{"formula": "TiF4 surface species on C54-TiSi2(131) with Si and Ti in the outermost layer (axis lengths a < b < c)", "xc": "rev-vdW-DF2", "remark": "some starts fell apart, so it may be short-lived", "shortest interfacial Ti–Si bond, adsorbate Ti to surface Si [Å]": 2.66, "minimum Ti-Ti bond length between adsorbate and surface [Å]": 3.03, "shortest interfacial F–Ti bond, adsorbate F to surface Ti [Å]": 1.92, "maximum Ti-F bond length within the adsorbate [Å]": 2.04}